DFT results

DFT-r2SCAN run on an extra Zn atom in amorphous Si3N4, charge +2, mean over cells' lowest sites (remark: this method missed its lab check; a learned potential made the glass; the guest binds to a flaw of the glass in some cells) finished: shortest Zn–X distance (X = any atom) = 1.93 angstrom
a collision-limit estimate on CCSD(T)//PBE0-D3(BJ) run on gas-phase reaction SnEtCl3 → SnCl3 + Et (remark: not checked against measurements) finished: upper limit of log10 k∞ (k∞ in s⁻¹) at 200 °C = -11.2, upper limit of log10 k∞ (k∞ in s⁻¹) at 300 °C = -5.8, upper limit of log10 k∞ (k∞ in s⁻¹) at 400 °C = -2.0
B2GP-PLYP-D3(BJ)//ωB97X-D3(BJ) run on the gas-phase dissociative electron attachment e⁻ + MoO2(acac)2 → MoO2(acac) + acac⁻, acac: acetylacetonato (remark: not checked against measurements) finished: thermochemical threshold at 0 K = 0.75 eV
transition-state theory on rev-vdW-DF2//r2SCAN+rVV10 run on Cl-terminated Si(100)-(2×1), one Cl per surface dimer atom, reaction Si2H6 → SiH2(SiH3)* + H* (opening one of the surface's Si-Si bonds), 1.18 nm² periodic slab, gas held at 10 Pa (remark: this method missed its lab check on sticking probabilities; a higher saddle may lie on the way; a lower, reacted state exists; the product can fall back, so it assumes a further step that takes 1 s; with estimated vibrations) finished: log10 of the site-normalised net rate (s⁻¹) at 150 °C, parallel reactions not considered = -21.8, log10 of the site-normalised net rate (s⁻¹) at 250 °C, parallel reactions not considered = -19.0, log10 of the site-normalised net rate (s⁻¹) at 350 °C, parallel reactions not considered = -18.0, log10 of the site-normalised net rate (s⁻¹) at 450 °C, parallel reactions not considered = -17.2
DFT-PBEsol run on Cu (Fm-3m), uniaxial strain ⊥ (110), zero transverse strain (remark: not checked against measurements; in r2SCAN an instability sets in before the peak) finished: theoretical strength σth without Poisson contraction (uniaxial strain, first Cauchy stress peak) = 23.6 GPa, engineering strain at the peak of the tensile stress–strain curve = 42 %
r2SCAN ΔSCF on r2SCAN+rVV10 geometries run on Ru(0001), with a quarter layer of O in hcp hollows (2×2), C atom (in C2H5Zn; bonded to 3 H and C) of the adsorbed product of the step ZnEt2 → ZnEt* + Et*, coverage 0.99 per nm² (remark: not checked against measurements; the product may have lower forms; the hole is probably overscreened in this small cell) finished: ΔBE (C 1s, adsorbate-free surface WF added) vs. C bonded to 3 H and C in DEZn gas = -0.90 eV, final-state (screening) part of the C 1s shift (relative to C bonded to 3 H and C in gaseous ZnEt2, after adding the adsorbate-free surface's work function) = -1.59 eV
LC-ωPBE-D3(BJ)/SMD//B3LYP-D4 run on the aqueous cleavage of the Ge-Si bond of GeH(SiH3)(OH)-SiH3 (a cluster model of SiGe) by water, 3 further explicit waters, in pure water, direct path with no adduct (remark: this method missed its lab check) finished: ΔGRC relative to isolated reactants (T = 25 °C) = 12.3 kJ mol⁻¹, activation free energy with respect to the isolated reactants at 25 °C (Ge–Si scission with Ge–O formation and H transfer) = 176.7 kJ mol⁻¹, Gibbs free energy of the product complex relative to the separated reactants at 25 °C = -0.2 kJ mol⁻¹
rev-vdW-DF2 run on SiH3N(CH3)2(a) → SiH2N(CH3)2(a) + H(a) step on the C49-TiSi2(021) slab terminated by Si (bulk cell with a < c < b) (remark: the surface itself rearranges) finished: length of the breaking Si-H bond in the transition state = 2.10 angstrom, modulus of the imaginary harmonic frequency of the transition structure on a rigid slab = 377 cm^-1, net Bader charge of the adsorbate at the transition state = -1.03 e, zero-point energy contribution to the forward activation barrier = -0.06 eV